First-principles data

Calculations on a chlorine-for-fluorine substitution in tetragonal YSeF (P4/nmm) (1 in 16) with r²SCAN yield a substitution energy E_sub of 3.30 eV. With PBEsol, we obtain for the cubic UAs(001) surface (Fm-3m) (14.2 Å film) a maximum atom-resolved spin moment of 2.004 Bohr magnetons. Calculations on the tetragonal Au4VHf(110) surface (P4/mmm) (7.4 Å film) with PBEsol yield a calculated Eg of 0.00 eV. With OFR2, we obtain for cubic In4IrCo3Fe4Ti4 (P-43m) (remark: doubtful: it includes the strain energy of another functional's geometry) an E_mix (ref. TiFeIrIn and TiFeCoIn, both F-43m) of 4.276 meV atom⁻¹. With r²SCAN, we obtain for tetragonal TaTiSb (I4/mmm) an enthalpy of formation of -0.39 eV per atom. Calculations on a neutral antimony-on-strontium antisite defect in cubic Sr4Sb3 (I-43d) (28-atom cell) with LDA yield a density of states within about 0.4 eV of the Fermi energy of 0.579 states/eV per atom. Calculations on an iron-for-zinc substitution (site 1 of 3) in monoclinic Zn3Hg2Se3Te2 (Cm) (1 in 9) with r2SCAN+rVV10 (remark: doubtful: it includes the strain energy of another functional's geometry) yield a substitution energy E_sub of 1.27 eV. Calculations on the (101) surface of Y5Sc4In4 (I4/m) (8.8 Å film) with r²SCAN yield a density of states within about 0.2 eV of the Fermi energy of 1.315 states/eV per atom. Calculations on monoclinic In2Y7Se3 (C2/m) with BLYP yield a density of states within about 0.4 eV of the Fermi energy of 0.895 states/eV per atom. Calculations on orthorhombic Cu5RuTi6 (Cmm2) with HSE06 yield a density of states within about 0.4 eV of the Fermi energy of 0.521 states/eV per atom. With BLYP, we obtain for the tetragonal NiIrMo2Ge2(001) surface (P-4m2) (18.9 Å film) an electron work function of 3.61 eV. With PBEsol, we obtain for trigonal OsRuSrO6 (P312) (remark: doubtful) an average volume per atom of 13.6 Å³ per atom. Calculations on the (001) surface of La2Pd2Au3 (C2/m) (20.1 Å film) with HSE06 yield an electron work function of 4.28 eV. With WC, we obtain for rhombohedral B12SbP (R3m) a directional harmonic mean hole mass ⟨1/mh*⟩⁻¹ of 0.653 m_e. Calculations on a bismuth-for-selenium substitution in monoclinic AlSeI (C2/m) (1 in 12) with rVV10 yield a net magnetic moment of the simulation cell (spin only) of 1 Bohr magnetons and a maximum atom-resolved spin moment of 0.235 Bohr magnetons. Calculations on an iridium-for-silicon substitution in thortveitite (Sc2Si2O7) (C2/m) (1 in 8) with optB86b-vdW yield a calculated electronic gap between occupied and empty levels of 0.640 eV. Calculations on SnSiS2Se2 (P1) with BEEF-vdW yield a conduction-band effective mass of 0.30 m_e. With optB88-vdW, we obtain for fluorite-type In2Pt a density of states within about 0.4 eV of the Fermi energy of 0.396 states/eV per atom. With r²SCAN, we obtain for the monoclinic Ag2W5(110) surface (C2/m) (13.1 Å film) a density of states within about 0.2 eV of the Fermi energy of 0.621 states/eV per atom. Calculations on the tetragonal Ga5Ti2(100) surface (P4/mbm) (9.0 Å film) with r²SCAN yield a nearest-neighbor distance averaged over all atoms of 2.633 Å, a film thickness (nucleus to nucleus) of 8.134 Å and a shortest nearest-neighbor distance of 2.459 Å. Calculations on rhombohedral Ru2Ba6N6O (R-3) with PBEsol yield a density of states within about 0.4 eV of the Fermi energy of 0.528 states/eV per atom, a spin polarization around the Fermi energy of 1.25 % and a maximum atom-resolved spin moment of 0.462 Bohr magnetons. As measured, undoped ZnCu2SiSe4 (orthorhombic, wurtzite-derived, Pmn21) has a band gap of 2.2 eV. With r²SCAN, we obtain for a nickel-for-silicon substitution in wurtzite-stannite ZnCu2SiSe4 (1 in 4) (remark: doubtful: the moment doesn't fit the electron count, so bands are partly filled on this k-mesh) a calculated largest gap near EF of 0.619 eV and a calculated electronic gap between occupied and empty levels of 0.000 eV. Calculations on tetragonal Rh8Fe2ZrHfMg4 (I4/mmm) with PBEsol yield a net magnetic moment μ of 0.53 Bohr magnetons per atom. Calculations on trigonal Bi3SbSi6S18 (P3) with DSH yield a calculated Eg of 3.20 eV. With PBEsol, we obtain for the (110) surface of VCo2Ga (Fm-3m) (8.0 Å film) a nearest-neighbor distance averaged over all atoms of 2.350 Å, a film thickness (nucleus to nucleus) of 6.420 Å and a shortest nearest-neighbor distance of 2.277 Å. As measured, LiNbO3 (R3c) has a C44 of 59.5 GPa (single crystal, constant electric field), a Poisson's ratio of 0.25, a longitudinal speed of sound of 6.57 km/s (acoustic velocity for backward Brillouin scattering), a transverse speed of sound of 3.777 km/s (trigonal, single crystal, 293 K, Hill average of single-crystal constants, adiabatic, resonance) and a Debye temperature of 560 K (hexagonal, single crystal). Calculations on ferroelectric LiNbO3 (R3c) with PBEsol yield an elastic stiffness coefficient c44 of 61.45 GPa, a νH of 0.258, a longitudinal acoustic velocity (polycrystalline average) of 6.633 km/s, an isotropic aggregate VS of 3.789 km/s and a Debye temperature from elastic constants of 572.4 K. Calculations on the tetragonal IrFeCaP2(100) surface (I-4m2) (3.9 Å film) with PBEsol (remark: doubtful: the cells may differ in a second way, such as a distortion that only some of them made, so their differences needn't come from the stated change) yield a γ_surf of 1.65 J m-2. With HSE06, we obtain for a neutral Y vacancy in La2YGaN (P4/mmm) (30-atom cell) a density of states within about 0.4 eV of the Fermi energy of 0.359 states/eV per atom. With HSE06, we obtain for a zinc-for-chromium substitution in rhombohedral CrNa3H6 (R-3) (1 in 7) a calculated largest gap near EF of 1.920 eV, a calculated electronic gap between occupied and empty levels of 1.109 eV, a net magnetic moment of the simulation cell (spin only) of 19 Bohr magnetons and a maximum atom-resolved spin moment of 2.350 Bohr magnetons. With PBEsol+DMFT, we obtain for a hafnium-for-niobium substitution in cubic VNbF6 (Fm-3m) (1 in 4) (remark: not the ground state) a largest lasting magnetic moment of any d shell in the paramagnetic regime of 2.956 Bohr magnetons and a maximum instantaneous local moment of a d shell of 3.001 Bohr magnetons. With r2SCAN+SOC, we obtain for the tetragonal Zn2AuMg(100) surface (I-4m2) (8.1 Å film) (remark: doubtful) a density of states within about 0.2 eV of the Fermi energy of 0.280 states/eV per atom. With r²SCAN, we obtain for the tetragonal PtTi2Si2(100) surface (P4/mbm) (9.3 Å film) an electron work function of 3.95 eV.